Calculated properties

Q: What does PBEsol give for rock-salt CdS (space group #225) (+3% biaxial strain in the (111) plane)?
A: The strain-induced change in total energy is 13.88 meV atom⁻¹ and the average in-plane stress (tensile positive) is 3.675 GPa.

Q: What does PBEsol give for HgSb2Se2Cl2 (space group #12) (+2.4% biaxial strain in the (001) plane)?
A: The strain-induced change in total energy is 4.154 meV atom⁻¹ and the average in-plane stress (tensile positive) is 0.966 GPa.

Task: estimate the PET-OMAD-S (machine-learned potential) result for NaYRuH6 (space group #216) (-1.6% biaxial strain in the (111) plane).
Answer: strain-induced change in total energy 2.084 meV atom⁻¹ and average in-plane stress (tensile positive) -2.308 GPa

Q: What does PBEsol give for zinc-blende GaSb (space group F-43m) (-1.5% biaxial strain in the (110) plane)?
A: The strain-induced change in total energy is 4.369 meV atom⁻¹ and the average in-plane stress (tensile positive) is -1.690 GPa.

Q: What does PBEsol give for AlB2P2As (space group Imm2) (+0.5% biaxial strain in the (100) plane)?
A: The strain-induced change in total energy is 0.670 meV atom⁻¹ and the average in-plane stress (tensile positive) is 1.491 GPa.

Task: estimate the PET-OMat-S (machine-learned potential) result for L12 Fe3Ga (+3% shear strain between [001] and [110]).
Answer: strain-induced change in total energy 3.767 meV atom⁻¹ and shear stress component 3.310 GPa

Q: What does PET-OMAD-S (machine-learned potential) give for Ga3Al2BAs6 (space group #156) (+0.8% biaxial strain in the (0001) plane)?
A: The strain-induced change in total energy is 1.299 meV atom⁻¹ and the average in-plane stress (tensile positive) is 1.207 GPa.

Q: What does N12 give for Cd4MgZnSe5Te (space group Cm) (-3% biaxial strain in the (001) plane, other dimensions held)?
A: The strain-induced change in total energy is 19.50 meV atom⁻¹ and the average in-plane stress (tensile positive) is -3.635 GPa.

Q: What does GAM give for Ga3Al3P2Sb4 (space group #156) (+1.5% uniaxial strain along [11-20])?
A: The strain-induced change in total energy is 1.278 meV atom⁻¹ and the uniaxial stress σ (positive in tension) is 1.157 GPa.

Q: What does vdW-DF-cx give for RbBrF2 (space group #166) (-2.25% biaxial strain in the (0001) plane, other dimensions held)?
A: The strain-induced change in total energy is 4.083 meV atom⁻¹ and the average in-plane stress (tensile positive) is -1.187 GPa.

Task: estimate the LDA result for In2Te (space group #12) (-4.5% biaxial strain in the (001) plane) (remark: doubtful).
Answer: strain-induced change in total energy 27.82 meV atom⁻¹ and average in-plane stress (tensile positive) -1.643 GPa

Q: What does PET-OMAD-S+D3(BJ) (machine-learned potential) give for InGa5BAs7 (space group #160) (-3% uniaxial strain along [0001])?
A: The strain-induced change in total energy is 8.227 meV atom⁻¹ and the uniaxial stress σ (positive in tension) is -4.078 GPa.

Task: estimate the LDA result for chalcopyrite MgSiAs2 (+1.5% biaxial strain in the (001) plane).
Answer: strain-induced change in total energy 1.991 meV atom⁻¹ and average in-plane stress (tensile positive) 0.924 GPa

Task: estimate the Tersoff (force field) result for zinc-blende GaAs (space group #216) (+1.2% uniaxial strain along [111]).
Answer: strain-induced change in total energy 1.009 meV atom⁻¹ and uniaxial stress σ (positive in tension) 1.203 GPa

Task: estimate the PBEsol result for CdCN2 (space group #166) (+4.5% shear strain between [0001] and [11-20]).
Answer: strain-induced change in total energy 0.991 meV atom⁻¹ and shear stress component 0.555 GPa

Q: What does r2SCAN give for Na2LiRhCl6 (space group #146) (-0.8% uniaxial strain along [0001])?
A: The strain-induced change in total energy is 0.097 meV atom⁻¹ and the uniaxial stress σ (positive in tension) is -0.160 GPa.